Relaxed structures from a DFT study of a free-standing (110) film of 6 cation layers cut from tetragonal (P42/nmc) Hf0.5Zr0.5O2; indexed on a 3.6 × 3.6 × 5.2 Å cell, Hf and Zr in alternate planes, at -3% biaxial strain, bare

They can include metastable forms, forms that only their symmetry keeps from distorting, and reference structures, such as a clean host or a free molecule. Many lattices were held, and may come from another functional. Learned potentials proposed many of the starting structures, and made any amorphous part.

A film (6 Hf, 24 O and 6 Zr atoms), relaxed in r2SCAN+rVV10:
36
Lattice="4.9106 0 0 0 5.0252 0 0 0 29.7" pbc="T T F"
O 4.556 3.595 7.006
O 1.867 1.071 7.223
Zr 3.349 4.888 7.908
Hf 0.754 2.408 8.19
O 2.174 3.649 8.829
O 4.169 1.301 9.11
O 4.562 3.811 9.661
O 1.618 1.485 10.014
Hf 3.133 2.7 10.594
Zr 0.426 0.193 10.948
O 1.911 3.963 11.514
O 3.818 1.267 11.916
O 4.267 3.734 12.335
O 1.26 1.051 12.767
Zr 2.776 4.825 13.306
Hf 0.039 2.32 13.687
O 1.55 3.553 14.225
O 3.454 1.251 14.661
O 3.91 3.773 15.039
O 0.904 1.471 15.475
Hf 2.415 2.704 16.013
Zr 4.589 0.198 16.394
O 1.193 3.972 16.933
O 3.097 1.289 17.365
O 3.546 3.756 17.784
O 0.542 1.06 18.186
Zr 2.027 4.83 18.752
Hf 4.231 2.323 19.106
O 0.835 3.539 19.686
O 2.801 1.213 20.039
O 3.195 3.722 20.59
O 0.279 1.374 20.871
Hf 1.699 2.615 21.51
Zr 4.015 0.135 21.793
O 0.586 3.953 22.477
O 2.808 1.429 22.694
